Simulation summary

Crystal & Space group & Functional & Remark & Maximum zone-center phonon frequency (no LO-TO splitting) [cm^-1] \\
\hline
Ti3Rh2Pt intermetallic & P4/mmm & PET-MAD-S 1.6 (machine-learned potential) & without LO-TO splitting & 258 \\